Computed values

Within r2SCAN, MgRh₃Y₂ (No. 164) is found to have an absorption cross section per unit volume of a small sphere in water from 400 to 700 nm of 24 μm²/μm³ and an absorption cross section per unit volume of a small sphere in water from 700 to 1350 nm of 5.2 μm²/μm³.
Pt₅Sc₄Zn (No. 123) was studied in r2SCAN, where its absorption cross section per unit volume of a small sphere in water from 400 to 700 nm equals 28 μm²/μm³ and its absorption cross section per unit volume of a small sphere in water from 700 to 1350 nm equals 5.7 μm²/μm³.
Ga₂Mg₄Zn (No. 63) was studied in r2SCAN, where its absorption cross section per unit volume of a small sphere in water from 400 to 700 nm equals 7.4 μm²/μm³ and its absorption cross section per unit volume of a small sphere in water from 700 to 1350 nm equals 2.3 μm²/μm³.
ScSrZn₂ (No. 123) was studied in r2SCAN, where its absorption cross section per unit volume of a small sphere in water from 400 to 700 nm equals 23 μm²/μm³ and its absorption cross section per unit volume of a small sphere in water from 700 to 1350 nm equals 7.2 μm²/μm³.
CuLa₂Pt (No. 26) was studied in r2SCAN, where its absorption cross section per unit volume of a small sphere in water from 400 to 700 nm equals 21 μm²/μm³ and its absorption cross section per unit volume of a small sphere in water from 700 to 1350 nm equals 5.6 μm²/μm³.
Cu₃Ni (No. 194) was studied in r2SCAN, where its absorption cross section per unit volume of a small sphere in water from 400 to 700 nm equals 18 μm²/μm³ and its absorption cross section per unit volume of a small sphere in water from 700 to 1350 nm equals 4.6 μm²/μm³.
MoW₆ (No. 148) was studied in r2SCAN, where its absorption cross section per unit volume of a small sphere in water from 400 to 700 nm equals 10 μm²/μm³ and its absorption cross section per unit volume of a small sphere in water from 700 to 1350 nm equals 5.4 μm²/μm³.
Within r2SCAN, Ta5Ni (C2/m) is found to have an absorption cross section per unit volume of a small sphere in water from 400 to 700 nm of 13 μm²/μm³ and an absorption cross section per unit volume of a small sphere in water from 700 to 1350 nm of 3.5 μm²/μm³.
Within r2SCAN, AlAuSn (No. 129) is found to have an absorption cross section per unit volume of a small sphere in water from 400 to 700 nm of 9.3 μm²/μm³ and an absorption cross section per unit volume of a small sphere in water from 700 to 1350 nm of 2.5 μm²/μm³.
Within r2SCAN, Ir₄MgSc₃ (No. 166) is found to have an absorption cross section per unit volume of a small sphere in water from 400 to 700 nm of 23 μm²/μm³ and an absorption cross section per unit volume of a small sphere in water from 700 to 1350 nm of 4.8 μm²/μm³.
Within r2SCAN, Cu₂InSn (No. 38) is found to have an absorption cross section per unit volume of a small sphere in water from 400 to 700 nm of 10 μm²/μm³ and an absorption cross section per unit volume of a small sphere in water from 700 to 1350 nm of 2.4 μm²/μm³.
Ga₃IrMg₃ (No. 12) was studied in r2SCAN, where its absorption cross section per unit volume of a small sphere in water from 400 to 700 nm equals 16 μm²/μm³ and its absorption cross section per unit volume of a small sphere in water from 700 to 1350 nm equals 4.0 μm²/μm³.
Within r2SCAN, W2CrAl (Immm) is found to have an absorption cross section per unit volume of a small sphere in water from 400 to 700 nm of 8.0 μm²/μm³ and an absorption cross section per unit volume of a small sphere in water from 700 to 1350 nm of 2.9 μm²/μm³.
Within r2SCAN, Fe2Al (C2/m) is found to have an absorption cross section per unit volume of a small sphere in water from 400 to 700 nm of 18 μm²/μm³ and an absorption cross section per unit volume of a small sphere in water from 700 to 1350 nm of 5.8 μm²/μm³.
Within r2SCAN, Mg₄N₈Ta₃Ti (No. 166) is found to have an absorption cross section per unit volume of a small sphere in water from 400 to 700 nm of 6.2 μm²/μm³ and an absorption cross section per unit volume of a small sphere in water from 700 to 1350 nm of 23 μm²/μm³.
Within r2SCAN, HoInPt (No. 189) is found to have an absorption cross section per unit volume of a small sphere in water from 400 to 700 nm of 15 μm²/μm³ and an absorption cross section per unit volume of a small sphere in water from 700 to 1350 nm of 7.4 μm²/μm³.
Al₈SrY₃ (No. 160) was studied in r2SCAN, where its absorption cross section per unit volume of a small sphere in water from 400 to 700 nm equals 13 μm²/μm³ and its absorption cross section per unit volume of a small sphere in water from 700 to 1350 nm equals 4.9 μm²/μm³.
Within r2SCAN, MgNiSrZn₂ (No. 44) is found to have an absorption cross section per unit volume of a small sphere in water from 400 to 700 nm of 22 μm²/μm³ and an absorption cross section per unit volume of a small sphere in water from 700 to 1350 nm of 4.3 μm²/μm³.
GeOTi₃ (No. 63) was studied in r2SCAN, where its absorption cross section per unit volume of a small sphere in water from 400 to 700 nm equals 16 μm²/μm³ and its absorption cross section per unit volume of a small sphere in water from 700 to 1350 nm equals 5.0 μm²/μm³.
Within r2SCAN, P₂Pd₂Pt₅ (No. 2) is found to have an absorption cross section per unit volume of a small sphere in water from 400 to 700 nm of 16 μm²/μm³ and an absorption cross section per unit volume of a small sphere in water from 700 to 1350 nm of 4.7 μm²/μm³.
Ca₂Mg₄Zn₃ (No. 12) was studied in r2SCAN, where its absorption cross section per unit volume of a small sphere in water from 400 to 700 nm equals 15 μm²/μm³ and its absorption cross section per unit volume of a small sphere in water from 700 to 1350 nm equals 2.9 μm²/μm³.
Ca₃Ge₈Ni₂ (No. 65) was studied in r2SCAN, where its absorption cross section per unit volume of a small sphere in water from 400 to 700 nm equals 14 μm²/μm³ and its absorption cross section per unit volume of a small sphere in water from 700 to 1350 nm equals 5.5 μm²/μm³.
Co₂La₄Pd (No. 122) was studied in r2SCAN, where its absorption cross section per unit volume of a small sphere in water from 400 to 700 nm equals 14 μm²/μm³ and its absorption cross section per unit volume of a small sphere in water from 700 to 1350 nm equals 3.7 μm²/μm³.
Within r2SCAN, Au₂Si₄Y₃Zn₂ (No. 71) is found to have an absorption cross section per unit volume of a small sphere in water from 400 to 700 nm of 13 μm²/μm³ and an absorption cross section per unit volume of a small sphere in water from 700 to 1350 nm of 5.8 μm²/μm³.
Within r2SCAN, Ga₂PdTm (No. 63) is found to have an absorption cross section per unit volume of a small sphere in water from 400 to 700 nm of 17 μm²/μm³ and an absorption cross section per unit volume of a small sphere in water from 700 to 1350 nm of 5.7 μm²/μm³.
Within r2SCAN, Al₆CuSi₂ (No. 189) is found to have an absorption cross section per unit volume of a small sphere in water from 400 to 700 nm of 5.9 μm²/μm³ and an absorption cross section per unit volume of a small sphere in water from 700 to 1350 nm of 2.3 μm²/μm³.
GaIr₄Sn₃Sr₂ (No. 115) was studied in r2SCAN, where its absorption cross section per unit volume of a small sphere in water from 400 to 700 nm equals 22 μm²/μm³ and its absorption cross section per unit volume of a small sphere in water from 700 to 1350 nm equals 5.6 μm²/μm³.
Within r2SCAN, B₂Br₃C₃Ce₆ (No. 10) is found to have an absorption cross section per unit volume of a small sphere in water from 400 to 700 nm of 16 μm²/μm³ and an absorption cross section per unit volume of a small sphere in water from 700 to 1350 nm of 8.9 μm²/μm³.
Al₅MnSc (No. 123) was studied in r2SCAN, where its absorption cross section per unit volume of a small sphere in water from 400 to 700 nm equals 14 μm²/μm³ and its absorption cross section per unit volume of a small sphere in water from 700 to 1350 nm equals 4.6 μm²/μm³.
BrI₂Pd (No. 59) was studied in r2SCAN+rVV10, where its absorption cross section per unit volume of a small sphere in water from 400 to 700 nm equals 43 μm²/μm³ and its absorption cross section per unit volume of a small sphere in water from 700 to 1350 nm equals 7.6 μm²/μm³.
Within r2SCAN, Fe₄SnZr (No. 216) is found to have an absorption cross section per unit volume of a small sphere in water from 400 to 700 nm of 13 μm²/μm³ and an absorption cross section per unit volume of a small sphere in water from 700 to 1350 nm of 3.1 μm²/μm³.
AgBa₂Sn₄Zn₃ (No. 115) was studied in r2SCAN, where its absorption cross section per unit volume of a small sphere in water from 400 to 700 nm equals 14 μm²/μm³ and its absorption cross section per unit volume of a small sphere in water from 700 to 1350 nm equals 7.5 μm²/μm³.